Ni at the Σ9 (114)[1-10] symmetric tilt boundary in body-centred cubic W, dopant on W site, 2.35 dopant atoms/nm²
functional: LAK + Landauer transport
remark: the same calculation in r2SCAN missed its lab check on pure metals' clean boundaries; the functionals differ widely on the added resistance; may not be converged
solute-induced increase in specific grain boundary resistance: 0.010 fΩ m²
RA: 1.56 fΩ m²
mean reflection coefficient for electrons: 54.4 %
conductance per area from the Landauer formula: 0.3493 ×10¹⁵ S/m²

Zn at the Σ7 (321)[-111] symmetric tilt grain boundary in fcc Rh, substituting for Rh, 3.7 solute atoms per nm²
functional: r2SCAN + Landauer transport
remark: this method missed its lab check on pure metals' clean boundaries; may not be converged
solute-induced increase in specific grain boundary resistance: -0.020 fΩ m²
RA: 0.483 fΩ m²
mean reflection coefficient for electrons: 52.8 %
conductance per area from the Landauer formula: 1.092 ×10¹⁵ S/m²

Mo-decorated Σ3(111)/[1-10] coherent twin GB in fcc-Ir, dopant on Ir site, 1.3 dopant atoms/nm²
functional: PBEsol + Landauer transport
remark: the same calculation in r2SCAN missed its lab check on pure metals' clean boundaries; may not be converged
solute-induced increase in specific grain boundary resistance: 0.061 fΩ m²
RA: 0.157 fΩ m²
mean reflection coefficient for electrons: 23.2 %
conductance per area from the Landauer formula: 1.472 ×10¹⁵ S/m²